With rev-vdW-DF2, we obtain for nitrogen interstitial embedded in the layer of an unsupported 2H-MoTe2 monolayer (remark: the same atoms are lower as another defect; not checked against measurements) a binding energy of the free neutral atom to the sheet (positive if bound) of 3.33 eV. Calculations on Se adsorbed on free-standing monolayer 1T-HfSe2 with HSE06 (remark: depends on the cell's size; not checked against measurements) yield a binding energy of the free neutral atom to the sheet (positive if bound) of 1.45 eV. With HSE06, we obtain for Al adsorbed on free-standing monolayer 1T-ZrSe2 (remark: depends on the cell's size; not checked against measurements) a binding energy of the free neutral atom to the sheet (positive if bound) of 2.34 eV. With HSE06, we obtain for the Na adatom defect in free-standing monolayer phosphorene (remark: depends on the cell's size; not checked against measurements) a binding energy of the free neutral atom to the sheet (positive if bound) of 1.19 eV. With rev-vdW-DF2, we obtain for an adatom of Fe on free-standing monolayer 2H-WSe2 (remark: not checked against measurements) a binding energy of the free neutral atom to the sheet (positive if bound) of 1.55 eV. With rev-vdW-DF2, we obtain for an adatom of S on free-standing monolayer WS2 (2H) under 2% biaxial compression (remark: not checked against measurements) a binding energy of the free neutral atom to the sheet (positive if bound) of 1.95 eV. Calculations on B adsorbed on free-standing single-layer 2H-MoS2 with rev-vdW-DF2 (remark: the same atoms are lower as another defect; not checked against measurements) yield a binding energy of the free neutral atom to the sheet (positive if bound) of 2.73 eV. Calculations on atomic chlorine adsorbed on a freestanding monolayer of gray arsenic with r²SCAN+rVV10 (remark: not checked against measurements) yield a binding energy of the free neutral atom to the sheet (positive if bound) of 1.63 eV. With rev-vdW-DF2, we obtain for In adsorbed on free-standing monolayer 1T-PtSe2 (remark: not checked against measurements) a binding energy of the free neutral atom to the sheet (positive if bound) of 1.75 eV. Calculations on an adatom of H on free-standing monolayer h-BN with r²SCAN+rVV10 (remark: not checked against measurements) yield a binding energy of the free neutral atom to the sheet (positive if bound) of 0.07 eV. Calculations on O_ad on free-standing ML GaSe with HSE06 (remark: the same atoms are lower as another defect; not checked against measurements) yield a binding energy of the free neutral atom to the sheet (positive if bound) of 2.74 eV. Calculations on Cl_ad on free-standing monolayer PdSe2 (pentagonal) with r²SCAN+rVV10 (remark: not checked against measurements) yield a binding energy of the free neutral atom to the sheet (positive if bound) of 1.59 eV. Calculations on an Fe atom at an interstitial site inside a suspended 1T-SnS2 monolayer with HSE06 (remark: the same atoms are lower as another defect; not checked against measurements) yield a binding energy of the free neutral atom to the sheet (positive if bound) of 1.94 eV. Calculations on O_ad on free-standing ML TiS3 with r²SCAN+rVV10 (remark: the same atoms are lower as another defect; not checked against measurements) yield a binding energy of the free neutral atom to the sheet (positive if bound) of 3.24 eV. Calculations on an interstitial atom of Te sitting inside the free-standing GaTe monolayer with rev-vdW-DF2 (remark: the same atoms are lower as another defect; not checked against measurements) yield a binding energy of the free neutral atom to the sheet (positive if bound) of 1.35 eV. Calculations on the Se interstitial embedded within the layer of free-standing single-layer Janus 2H-MoSSe with rev-vdW-DF2 (remark: the same atoms are lower as another defect; not checked against measurements) yield a binding energy of the free neutral atom to the sheet (positive if bound) of -3.13 eV. With HSE06, we obtain for K_ad on free-standing ML GaS (remark: not checked against measurements) a binding energy of the free neutral atom to the sheet (positive if bound) of 1.03 eV. With HSE06, we obtain for Y adsorbed on free-standing single-layer 2H-MoSe2 (remark: the same atoms are lower as another defect; not checked against measurements) a binding energy of the free neutral atom to the sheet (positive if bound) of 1.55 eV. Calculations on Cl_ad on free-standing ML MoSi2N4 with r²SCAN+rVV10 (remark: not checked against measurements) yield a binding energy of the free neutral atom to the sheet (positive if bound) of 1.54 eV. Calculations on Bi adsorbed on free-standing monolayer 1T-ZrS2 with r²SCAN+rVV10 (remark: not checked against measurements) yield a binding energy of the free neutral atom to the sheet (positive if bound) of 0.67 eV. With rev-vdW-DF2, we obtain for an adatom of Au on the S face on free-standing monolayer WSSe (Janus 2H) (remark: not checked against measurements) a binding energy of the free neutral atom to the sheet (positive if bound) of 0.87 eV. Calculations on Cl_ad on free-standing ML InSe with r²SCAN+rVV10 (remark: not checked against measurements) yield a binding energy of the free neutral atom to the sheet (positive if bound) of 1.41 eV.